Simulation summary

When the reaction Mo(N(CH3)2)4* → Mo(N(CH3)2)3* + N(CH3)2* on Mo(111) is calculated with harmonic transition-state theory on r2SCAN+rVV10//rev-vdW-DF2 (remark: the same calculation in rev-vdW-DF2 missed its lab check on barriers), the log10(k$_f$/s⁻¹) at 200 °C is 12.3, the log10(k$_f$/s⁻¹) at 300 °C is 12.4, the log10(k$_f$/s⁻¹) at 400 °C is 12.4, the log10 of the site-normalized backward rate constant in s⁻¹ at unit coverages, 300 °C is -17.0 and the base-10 logarithm of the reactive sticking coefficient at 300 °C is 0.0.

When the reaction SiHCl* → SiH* + Cl* on Mo/Si-terminated tetragonal MoSi2(110) is calculated with harmonic transition-state theory on optB88-vdW//rev-vdW-DF2 (remark: the same calculation in rev-vdW-DF2 missed its lab check on barriers), the log10(k$_f$/s⁻¹) at 200 °C is 11.9, the log10(k$_f$/s⁻¹) at 300 °C is 12.1, the log10(k$_f$/s⁻¹) at 400 °C is 12.2 and the log10 of the site-normalized backward rate constant in s⁻¹ at unit coverages, 300 °C is 8.5.

We ran harmonic transition-state theory on optB88-vdW//rev-vdW-DF2 on the H-transfer step from adsorbed CH$_3$O to the Ru(10$\bar{1}$5) surface, CH$_3$O* → HCHO* + H* (remark: the same calculation in rev-vdW-DF2 missed its lab check on barriers) and found that its log10(k$_f$/s⁻¹) at 200 °C is 6.9, its log10(k$_f$/s⁻¹) at 300 °C is 7.9, its log10(k$_f$/s⁻¹) at 400 °C is 8.5 and its log10 of the site-normalized backward rate constant in s⁻¹ at unit coverages, 300 °C is 6.6.

When the bond-breaking step that turns adsorbed CH$_3$NH into adsorbed CH$_3$N plus hydrogen adatom on Co/Si-terminated CoSi(100) is calculated with harmonic transition-state theory on optB88-vdW//rev-vdW-DF2 (remark: the same calculation in rev-vdW-DF2 missed its lab check on barriers), the log10(k$_f$/s⁻¹) at 200 °C is -0.4, the log10(k$_f$/s⁻¹) at 300 °C is 2.0, the log10(k$_f$/s⁻¹) at 400 °C is 3.7 and the log10 of the site-normalized backward rate constant in s⁻¹ at unit coverages, 300 °C is 4.8.

We ran harmonic transition-state theory on optB88-vdW//rev-vdW-DF2 on CH$_3$CH$_2$CH$_2$CH$_2$* decomposition to CH$_3$CH$_2$CH$_2$CH* + H* on the Si termination of C49-TiSi$_2$(021) in the a < c < b cell setting (remark: the same calculation in rev-vdW-DF2 missed its lab check on barriers) and found that its log10(k$_f$/s⁻¹) at 200 °C is 4.4, its log10(k$_f$/s⁻¹) at 300 °C is 6.0, its log10(k$_f$/s⁻¹) at 400 °C is 7.1 and its log10 of the site-normalized backward rate constant in s⁻¹ at unit coverages, 300 °C is 8.8.

We ran harmonic transition-state theory on RPBE//rev-vdW-DF2 on surface decomposition of CHC* to C2* + H* on the Si termination of tetragonal-phase WSi$_2$(112) (remark: a much lower path may exist) and found that its log10(k$_f$/s⁻¹) at 200 °C is -4.8, its log10(k$_f$/s⁻¹) at 300 °C is -1.5, its log10(k$_f$/s⁻¹) at 400 °C is 0.7 and its log10 of the site-normalized backward rate constant in s⁻¹ at unit coverages, 300 °C is 6.0.

We ran harmonic transition-state theory on r2SCAN+rVV10//rev-vdW-DF2 on the reaction NbCp(CO)* → Nb(Cp)* + CO* on Si-terminated NbSi2(10-12) (remark: the same calculation in rev-vdW-DF2 missed its lab check on barriers; the surface itself rearranges; no saddle, as the path falls straight to the products) and found that its log10(k$_f$/s⁻¹) at 200 °C is 10.3, its log10(k$_f$/s⁻¹) at 300 °C is 10.9 and its log10(k$_f$/s⁻¹) at 400 °C is 11.3.

When Ta(CH$_3$)Cl* → TaCl* + CH$_3$* on TaN(10$\bar{1}$1) (ε phase, N-term.) is calculated with harmonic transition-state theory on rev-vdW-DF2 (remark: this method missed its lab check on barriers), the log10(k$_f$/s⁻¹) at 200 °C is 6.8, the log10(k$_f$/s⁻¹) at 300 °C is 7.9, the log10(k$_f$/s⁻¹) at 400 °C is 8.7 and the log10 of the site-normalized backward rate constant in s⁻¹ at unit coverages, 300 °C is 7.7.